Calculated properties

rocksalt MnS (transition: Néel) was studied in r²SCAN+rVV10 fit to orders, where its mean-field Néel temperature T_N from energy mapping equals 320 K, its paramagnetic Curie temperature θ$_{p}$ by total-energy mapping of magnetic orders equals -679 K, its magnon bandwidth from energy mapping equals 44 meV and its magnon velocity from energy mapping equals 19.2 km/s. Experiment gives it a Curie-Weiss temperature of -528 K (fcc lattice of Mn ions).